Simulation summary

At the DFT (PBE) level, fluorite-type Ga₂Au (ε_[001] = +3%, uniaxial) shows a density of states within about 0.2 eV of the Fermi energy of 0.332 states/eV per atom, a ⟨vF⟩ of 10.96 10⁵ m/s, a total energy per atom referenced to zero strain of 1.576 meV/atom and a uniaxial stress σ (positive in tension) of 0.925 GPa.
At the DFT (PBE) level, AlTi₂C MAX phase (P6₃/mmc) shows a density of states within about 0.2 eV of the Fermi energy of 0.334 states/eV per atom.